Simulation summary

[TM] Ca2Pt4Al3Si (P-4m2, no. 115), point defect Ca_Pt^{×} (site 1 of 3), 30-atom cell, from the pure elements (remark: doubtful: it includes the strain energy of another functional's geometry): defect formation energy = 2.9 eV
[PET-OMat-S (machine-learned potential)] In7NP6 (Imm2, no. 44), point defect V_In^{×} (site 4 of 4), 28-atom cell, from the pure elements: defect formation energy = 3.8 eV
[r²SCAN+SOC] Hf9In2Al (P4/mmm, no. 123), point defect H_i^{×}, 24-atom cell, from the pure elements (remark: doubtful: it includes the strain energy of another functional's geometry): defect formation energy = -0.7 eV
[DFT-r2SCAN] InGa6As4Sb3 (P1), neutral Sb-on-As antisite (site 1 of 4), 28-atom cell, from the pure elements: defect formation energy = 0.4 eV
[r²SCAN+rVV10] Ta2NbWS8 (P3m1, no. 156), point defect V_W^{×}, 48-atom cell, from the pure elements: defect formation energy = 6.2 eV
[DFT-PBEsol] MoIr6Rh (P-6m2, no. 187), point defect N_i^{×}, 24-atom cell, from the pure elements: defect formation energy = 2.4 eV
[DFT-r2SCAN] Sr2Pt4Al3Si (C222), neutral Si interstitial, 30-atom cell, from the pure elements (remark: doubtful: it includes the strain energy of another functional's geometry): defect formation energy = 2.0 eV
[r²SCAN+D3(BJ)] VGe2 (I4/mmm, no. 139), point defect v_V^{×}, 27-atom cell, V-rich: defect formation energy = 3.3 eV
[MACE-MPA-0 (machine-learned potential)] Mo3VSe8 (Pmm2, no. 25), point defect v_Se^{×} (site 2 of 4), 24-atom cell, from the pure elements (remark: doubtful: it includes the strain energy of another functional's geometry): defect formation energy = 2.1 eV
[DFT-r2SCAN] Ta7Mo (P-1, no. 2), point defect C_i^{×}, 32-atom cell, Ta-rich: defect formation energy = -1.3 eV
[DFT-PBEsol] ZrPd14Bi (P4/mmm, no. 123), point defect V_Pd^{×} (site 5 of 5), 32-atom cell, from the pure elements: defect formation energy = 1.4 eV
[DFT-HSE06] La9ScSn2 (P4/mmm, no. 123), point defect V_Sn^{×}, 24-atom cell, from the pure elements (remark: doubtful: it includes the strain energy of another functional's geometry): defect formation energy = 3.8 eV